A C atom (bonded to 2 H and O, and to Si of the surface) of intact adsorbed HCHO on p(2×2) asymmetric-dimer reconstruction of clean Si(100) (coverage 0.85 × 10¹⁴ cm⁻²) was studied in HSE06 ΔSCF on r2SCAN+rVV10 geometries, where its BE(C 1s) relative to E<sub>vac</sub> of the surface prior to adsorption (single-line experimental calibration) equals 290.17 eV. Within r²SCAN, an O atom (bonded to 1 In and 2 Zn; 3.27 Å from the defect) at interstitial H (charge -1; as a hydroxyl; nearest metals Zn at 2.4 Å, Zn at 2.4 Å, Zn at 2.5 Å, In at 2.7 Å and Ga at 2.8 Å) in amorphous-phase InGaZnO<sub>4</sub> (remark: not checked against measurements; a learned potential made the glass; metals trap two of the electrons, and in HSE06 such forms are almost never as stable as charge +1; includes a lasting rearrangement of the glass; without the cell's charged background, about 0.2 eV higher per unit of positive charge; with the core hole its sign may differ) is found to have an initial-state ΔBE(O 1s) vs. the O mean in the defect-free film of -0.65 eV and a change in the atom's initial-state O 1s binding energy on introducing the defect of 0.04 eV.